First-principles data

titanium silicocarbide (Ti3SiC2) [P63/mmc], Cr_Si center by RPBE on r²SCAN geometries -> magnetic moment of Cr 2.55 μB